Computed values

- Ce-substituted anatase TiO2 (4 Ce on Ti sites per 8 formula units), one quasirandom arrangement, vanishing stress tensor, sp. gr. P21, ideal anatase crystal axes labeled so that a ≤ b: r²SCAN+rVV10 (remark: this method missed its lab check; the anatase cell is probably only metastable; the anatase cell is partly reconstructed; functionals disagree on how polar it is) soft-mode wavenumber along c 242 1/cm, soft-mode dielectric strength normalised to the sum over all polar phonons (E ∥ c) 0.11